Simulation summary

the reaction CH3OH* → CH3O* + H* on Si-terminated MnP-type RhSi(011) (axes b < a < c) by harmonic transition-state theory on RPBE//rev-vdW-DF2 → log10 of the forward rate constant in s⁻¹ (200 °C) 10.4, log10 of the forward rate constant in s⁻¹ (300 °C) 10.8, log10 of the forward rate constant in s⁻¹ (400 °C) 11.0, log10 of the backward rate constant in s⁻¹ (300 °C, per site at unit coverages) 2.7, log10 of the reaction probability per collision from the gas (300 °C) -3.2
SiH2Cl2 adsorbed on bare α-MoO3(010), coverage 0.77 per nm², reacted: split into SiHCl2 (on O) and H (on O), 1 Si-H bond opened by HSE06-D3//r²SCAN+rVV10 (remark: not checked against measurements; electrons probably enter the slab's conduction band, so it's sensitive to the cell and method; other products may be lower) → reactive adsorption energy from the gas (negative if exothermic) -1.86 eV
interstitial F in amorphous InGaZnO4, at a site where it rests at charge -1 as a fluoride ion, with F bonded to Ga at 2.06 Å, Ga at 2.23 Å, In at 2.24 Å, In at 2.61 Å, Fermi level at the conduction band minimum, against ½F2 by HSE06 (relaxed in HSE06) (remark: a learned potential made the glass; not checked against measurements; one site in one model) → formation energy (charge -1) -2.79 eV
Mo(110)/RhSi(001) contact (bcc Mo, B20 RhSi), stacking from bottom to top, 6:2 coincidence cell, strain ≤ 2.5%, close-packed rows rotated by 13° from one crystal to the next by r2SCAN (remark: an idealized interface) → net Bader charge per area of the lower Mo 3.0 e/nm², net Bader charge per area of the upper RhSi -3.0 e/nm²
SiMe2(NMe2)2 adsorbed on amorphous SiO2 with 4.1 F per nm², adsorbed without dissociation, 0.69/nm² by RPBE-D3//r²SCAN+rVV10 (remark: not checked against measurements; one small patch, and a learned potential made the glass; the surface is metastable, as it has a lower form) → adsorption energy (negative if bound) -0.65 eV
amorphous HfSiO4, one N2 molecule, at one cell's bottleneck, centred 1.55 Å from the nearest atom of the undisturbed glass, closest contact N to O 2.42 Å, at the transition state by r²SCAN+rVV10 (remark: a learned potential made the glass; bonds of the glass change; what the saddle joins is unconfirmed; the top is approximate, as no saddle converged) → Bader charge of the molecule -0.04 e, bond length in the molecule 1.114 Å, largest displacement of an atom of the glass 0.98 Å, strain energy of the glass 1.05 eV
2H-molybdenum disulfide, interstitial Ru atom by DD-RSH-CAM (remark: a lower state may be missing; this method missed its lab check) → highest stable charge 2 e
CCHCHCHCHC on Ru(0001) by rev-vdW-DF2 → shortest bond from adsorbate C to surface Ru 1.98 Å, longest C-C bond length within the adsorbate 1.46 Å
a-InGaO (In:Ga = 3:1), O atom (bonded to 2 In and 1 Ga at 1.91 to 2.19 Å), quenched structure 1, no defects by LAK on r²SCAN geometries (remark: such values missed their lab check; a learned potential made the glass; the sign means little, as η is near 1) → quadrupole coupling C_Q of ¹⁷O -3.72 MHz
tetragonal P42/nmc HfO<sub>2</sub>, in-plane cell vectors of the polar phase's (001) plane scaled by +1% biaxial strain, own orientation of lowest energy by RPA@r²SCAN on r²SCAN+rVV10 geometries (remark: the same calculation in r2SCAN+rVV10 missed its lab check) → energy relative to the polar Pca21 film 88.3 meV per formula unit
HCOOH/a-Si<sub>3</sub>N<sub>4</sub> (4.3 NH<sub>2</sub> nm⁻², 4.3 NH nm⁻²), adsorbed without dissociation, 0.86/nm² by HSE06-D3//r²SCAN+rVV10 (remark: not checked against measurements; one small patch, and a learned potential made the glass; the surface is metastable, as it has a lower form) → adsorption energy (negative if bound) -1.04 eV
amorphous Ga-Zn oxide (Ga:Zn = 1:2), Zn atom (neighbours O at 1.93, 1.96 and 2.11 Å; H at 1.71 Å; nearest metal Zn at 2.84 Å; 1.71 Å from the defect) at an O vacancy holding one H (charge +1; as H on metal; the missing O was bonded to 4 Zn; nearest metals Zn at 1.8 Å, Zn at 2.0 Å, Zn at 2.5 Å, Zn at 3.0 Å and Ga at 3.0 Å) by LAK ΔSCF on r²SCAN geometries (remark: not checked against measurements; a learned potential made the glass; without the cell's charged background, about 0.2 eV higher per unit of positive charge) → core-level Zn 2p binding-energy shift (relative to its element's mean in the defect-free film) 0.15 eV
gas-phase EI fragmentation PCl<sub>3</sub> + e⁻ → [PCl<sub>2</sub>]⁺ + Cl + 2e⁻ by ωB97M-V//ωB97X-D3(BJ) (remark: not checked against measurements) → thermochemical threshold energy at 0 K 11.82 eV
Hacac adsorbed on Sc/Si-terminated ScSi(010) (axes c < a < b), Hacac: acetylacetone (enol) by rev-vdW-DF2 (remark: this method missed its lab check; the program warned about an electronic state) → adsorption energy (negative if bound) -2.75 eV, formation energy (against CH4(g), H2O(g) and H2(g)) 2.54 eV
gaseous MoCp2Br, name: bromobis(cyclopentadienyl)molybdenum by ωB97M-V//ωB97X-D3(BJ) → ground-state spin multiplicity 2
tetragonal (P42/nmc) Hf<sub>0.5</sub>Zr<sub>0.5</sub>O<sub>2</sub> doped with 12.5 at.% Ti (cation basis), polar-phase (001) in-plane lattice, ε<sub>∥</sub> = +2%, this phase in its lowest-energy epitaxial orientation, single quasirandom Hf<sub>14</sub>Zr<sub>14</sub>Ti<sub>4</sub>O<sub>64</sub> supercell by r²SCAN+rVV10 (remark: the tetragonal cell is distorted, and is tetragonal only on average) → mean Bader charge of Ti 2.34 e, mean Bader charge of Hf 2.73 e, mean Bader charge of Zr 2.70 e, mean Bader charge of O -1.33 e